DFT results

ordered In0.5Ga0.5As0.5P0.5 (space group Pmm2), 1 + 1 superlattice by DFT-PBE -> mass density 4.821 g cm⁻³, mean nearest-neighbour distance 2.486 Å, lattice parameter a 4.111 Å, b-axis length 4.138 Å, cell length c 5.880 Å, mean interatomic distance between gallium and its 4 nearest neighbouring atoms 2.467 Å